Computed values

DFT-r2SCAN run on SnSrP (P4/nmm) finished: DOS near EF (about ±0.2 eV) = 0.263 states/eV per atom
DFT-PBE run on CoTe2 (Pnnm), (010) surface, 18.6 Å film finished: DOS near EF (about ±0.2 eV) = 0.601 states/eV per atom
DFT-PBE run on hcp Hf(0001) surface, slab thickness = 7.6 Å finished: DOS near EF (about ±0.2 eV) = 1.801 states/eV per atom
DFT-PBE run on Ge (Ia-3) finished: DOS near EF (about ±0.2 eV) = 0.181 states/eV per atom
WC run on TiMo (Cmmm), (010) surface, 4.6 Å film finished: DOS near EF (about ±0.2 eV) = 1.295 states/eV per atom
DFT-PBEsol run on NbTiN2(11-20) surface (P3m1), slab thickness = 4.8 Å (remark: doubtful) finished: DOS near EF (about ±0.2 eV) = 0.296 states/eV per atom
DFT-r2SCAN run on Cr2Hf(10-10) surface (P63/mmc), slab thickness = 8.6 Å finished: DOS near EF (about ±0.2 eV) = 1.038 states/eV per atom
PW91 run on Cu (Fm-3m), (111) surface, 12.6 Å film finished: DOS near EF (about ±0.2 eV) = 0.322 states/eV per atom
DFT-PBEsol run on h-Al2Ti(010) surface, slab thickness = 18.2 Å finished: DOS near EF (about ±0.2 eV) = 0.465 states/eV per atom
DFT-PBEsol run on PtMn3(0001) surface (P63/mmc), slab thickness = 4.0 Å (remark: doubtful) finished: DOS near EF (about ±0.2 eV) = 1.327 states/eV per atom
DFT-PBEsol run on ZrCo2Si2 (I4/mmm) finished: DOS near EF (about ±0.2 eV) = 0.507 states/eV per atom
DFT (LDA) run on LaNi2Ge2 (I4/mmm), (100) surface, 4.2 Å film (remark: doubtful) finished: DOS near EF (about ±0.2 eV) = 0.875 states/eV per atom
DFT-PBEsol run on TaSiAs(100) surface (P4/nmm), slab thickness = 5.2 Å finished: DOS near EF (about ±0.2 eV) = 0.861 states/eV per atom
DFT-PBE run on CoRh (R-3m) finished: DOS near EF (about ±0.2 eV) = 1.494 states/eV per atom, Fermi velocity averaged over the Fermi surface = 3.481 10⁵ m/s, spin polarization near the Fermi level = -31.13 %, maximum site-projected spin moment = 1.864 Bohr magnetons
DFT-PBEsol run on CdPbTe2 (R-3m) (remark: doubtful) finished: DOS near EF (about ±0.2 eV) = 0.127 states/eV per atom
DFT (LDA) run on CuAl(11-20) surface (R-3m), slab thickness = 7.0 Å finished: DOS near EF (about ±0.2 eV) = 0.334 states/eV per atom